{"formula": "ScAl", "sg": "Pm-3m", "case": "neutral Al vacancy, rich limits set by the pure elements or spontaneous vacancies, ignoring other compounds", "xc": "DFT-r2SCAN", "remark": "not checked against measurements", "formation energy in the Sc-rich limit [eV]": 0.45, "formation energy in the Al-rich limit [eV]": 1.44}
{"formula": "CH2CHC adsorbed on Al/Cu-terminated θ-CuAl2(101)", "xc": "optB88-vdW//rev-vdW-DF2", "remark": "the same calculation in rev-vdW-DF2 missed its lab check", "ΔE_form (ref. CH4(g) and H2(g)) [eV]": 3.65}
{"formula": "Ga vacancy near the GaN(1-100)/SiO2 interface", "case": "6.3 Å into the GaN from interface 1, at a site bonded to 4 N, Fermi level at the VBM of GaN, against α-Ga", "xc": "HISS", "remark": "one site in one model; the defect moves or rebonds away from this site; a hybrid's energy for a metal is a doubtful reference; not checked against measurements", "E^f (q = +4) [eV]": 4.55, "E^f (q = +3) [eV]": 4.85, "E^f (q = +2) [eV]": 6.18}
{"formula": "Mo vacancy (V_Mo) close to the interface between amorphous SiO2 and the underlying monolayer MoS2", "case": "3.1 Å into the monolayer MoS2 from interface 2, at a site bonded to 6 S, Fermi level at the VBM of monolayer MoS2, against bcc Mo", "xc": "HSE06+D3(BJ)", "remark": "one site in one model; a hybrid's energy for a metal is a doubtful reference; not checked against measurements", "E^f (q = -2) [eV]": 10.16}
{"formula": "adsorbed BOC(CH3)(CHC(CH3)(O)) on Pt(111)", "xc": "rev-vdW-DF2", "remark": "this method missed its lab check", "ΔEf [BH3(g)/H2O(g)/CH4(g)/H2(g) reference] [eV]": 1.82}
{"formula": "H interstitial near the interface of SiO2 on the (0001) and (000-1) faces of 4H-SiC, model 3", "case": "0.1 Å into the amorphous SiO2 from interface 2, the C face, (000-1), of 4H-SiC against SiO2, bonded to 1 C at charge +1, bonded to 1 Si at charge -1, Fermi level at the VBM of 4H-SiC, against H2 molecules", "xc": "DFT-r2SCAN", "remark": "one site in one model; not checked against measurements", "E^f (q = +1) [eV]": -0.35, "E^f (q = 0) [eV]": 2.22}
{"formula": "OC(O)CC(O)O on Ir(100)", "xc": "rev-vdW-DF2", "remark": "this method missed its lab check", "formation energy relative to H2O(g), CH4(g) and H2(g) [eV]": 4.46}
{"formula": "Ti(N(CH3)2)3Cp adsorbed on Si-terminated C54-TiSi2(111) precovered with 4.4 I per nm²", "case": "1.82 nm² cell", "xc": "RPBE//rev-vdW-DF2", "remark": "the same calculation in rev-vdW-DF2 missed its lab check on clean surfaces", "ΔEf (reference: Ti(N(CH3)2)3Cp gas) [eV]": 0.71}
{"formula": "Mg on Hf's site near the interface of monoclinic HfO2(001) on amorphous SiO2", "case": "1.2 Å into the monoclinic HfO2 from interface 2, at a site bonded to 7 O, Fermi level at the VBM of monoclinic HfO2, against hcp Mg and hcp Hf", "xc": "DFT-HSE06", "remark": "one site in one model; a hybrid's energy for a metal is a doubtful reference; not checked against measurements", "E^f (q = +2) [eV]": 4.55, "E^f (q = +1) [eV]": 6.16, "E^f (q = 0) [eV]": 7.28, "E^f (q = -1) [eV]": 9.02, "E^f (q = -2) [eV]": 10.78}
{"formula": "CH2CHCH2 on Al/Ir-terminated IrAl(110) with 5.9 preadsorbed Al(CH3) per nm²", "case": "supercell area of 1.02 nm²", "xc": "RPBE//rev-vdW-DF2", "remark": "the same calculation in rev-vdW-DF2 missed its lab check on clean surfaces", "ΔE_form (ref. CH4(g) and H2(g)) [eV]": 4.63}
{"formula": "Mo(PF3)2 on a tetragonal MoSi2(110) surface terminated by both Mo and Si atoms", "xc": "rev-vdW-DF2", "remark": "this method missed its lab check; a ligand is bound by another atom than usual", "E_f (vs. Mo(s), HF(g), PH3(g), H2(g)) [eV]": -4.18}
{"formula": "In on Al's site near the interface of Al2O3 on As-terminated In0.5Ga0.5As(001)", "case": "0.4 Å into the amorphous Al2O3 from interface 1, the upper As-terminated (001) face of In0.5Ga0.5As against Al2O3, at a site bonded to 4 O, Fermi level at the VBM of In0.5Ga0.5As, against tetragonal In and fcc Al", "xc": "HISS", "remark": "one site in one model; includes a wider rearrangement of the stack; not converged with the cell's size; a hybrid's energy for a metal is a doubtful reference; not checked against measurements", "E^f (q = -1) [eV]": 4.72, "E^f (q = -2) [eV]": 4.95}